DFT results

C<sub>3</sub>H<sub>4</sub>N<sub>2</sub> in water, singlet, protonated at ring N; ligand, in any protonation state: imidazole | B3LYP-D4/C-PCM with 12 explicit outer waters | mean number of hydrogen bonds donated to the outer waters 1 | mean number of hydrogen bonds accepted from the outer waters 1.7
wurtzite AlN with Gd on 33.3% of the cation sites, stress-free, one quasi-random Al32Gd16N48 cell | DFT-r2SCAN (remark: the same calculation in HSE06 missed its lab check; 4f levels left out) | calculated band gap (counting any defect levels) 2.98 eV
bare Cu(111), C atom (in CH3Cl2Si; bonded to 3 H and Si) of reacted SiMeCl3 (split into CH3Cl2Si (on Cu) and Cl (on Cu)), coverage 1.14 per nm² | r2SCAN+rVV10 (remark: other products may be lower) | bond length C-H 1.09 Å | bond length C-Si 1.86 Å | height above the adsorbate-free surface's top heavy atom 3.3 Å
bixbyite indium(III) oxide, As substituting for O, charge state +1, off-center As, free-carrier scattering neglected, defect concentration 1×10²⁰ cm⁻³ | HSE06 (partly with r2SCAN force constants) + T-matrix and Boltzmann transport (remark: the same calculation in r2SCAN missed its lab check on dopants that give free carriers; the defect's scattering is probably a little low) | mean phonon-defect scattering rate from the force-constant change alone (0.5 THz) 0.12 ns⁻¹ | mean phonon-defect scattering rate from the force-constant change alone (1 THz) 2.1 ns⁻¹ | mean phonon-defect scattering rate from the force-constant change alone (1.5 THz) 14 ns⁻¹ | mean phonon-defect scattering rate from the force-constant change alone (2 THz) 61 ns⁻¹ | mean phonon-defect scattering rate from the force-constant change alone (3 THz) 110 ns⁻¹ | mean phonon-defect scattering rate from the force-constant change alone (4 THz) 99 ns⁻¹
lone Ru adatom on the Pt-alloyed Co(0001) surface, with Pt in 25% of top-layer sites | r2SCAN+rVV10 (remark: not checked against measurements; the added element's arrangement is assumed) | hopping diffusion barrier in the easiest direction 0.552 eV
gaseous Zr(OH), name: hydroxozirconium | binary-encounter-Bethe (BEB) theory on Hartree-Fock orbitals with an ωB97M-V threshold (remark: not checked against measurements; Hartree-Fock's electronic state may differ from DFT's) | total electron-impact ionization cross section at 50 eV 7.90 Å² | total electron-impact ionization cross section at 70 eV 7.77 Å² | total electron-impact ionization cross section at 100 eV 7.24 Å² | total electron-impact ionization cross section at 200 eV 5.54 Å² | total electron-impact ionization cross section at 500 eV 3.21 Å² | total electron-impact ionization cross section at 1000 eV 1.94 Å²
the (109)[010] symmetric tilt grain boundary in C11b MoSi2 | DFT-r2SCAN | shortest Mo-Mo distance 3.09 Å | shortest Mo-Si distance 2.34 Å | shortest Si-Si distance 2.28 Å
the fcc Cu(111) / 3 atomic planes of Ta-terminated rock-salt TaN(111) / hcp Ru(0001) junction, listed from the bottom up, matched at 13:9:12 surface cells, strained by up to 1.4%, each crystal's close-packed rows turned from the last one's by 14° then 30° | DFT-r2SCAN (remark: an idealized interface) | interlayer spacing (between the TaN and the upper Ru) 2.23 Å | shortest N-Ru distance (between the TaN and the upper Ru) 3.57 Å | shortest Ta-Ru distance (between the TaN and the upper Ru) 2.46 Å